Simulation summary

Formula, Symmetry, System, Functional, N(E) within ~0.2 eV of E_F [states/eV per atom]
Sc4ZrHg, P4/mmm, -, r2SCAN, 1.373
TiW2Al5, P4/mmm, +1% uniaxial strain along [110], LAK, 0.514